First-principles data

r²SCAN predicts that tetragonal CuPS3 (No. 136) (at 6 GPa) has a lowest Γ-point phonon frequency excluding acoustic modes (imaginary reported as negative) of 48.50 cm⁻¹, an average electronic part of the relative permittivity of 7.556 and a n∞ (orientational average) of 2.749.
MACE-MPA-0 (machine-learned potential) predicts that monoclinic MoTiGe2Si2 (No. 5) has a bulk elastic modulus of 158 GPa.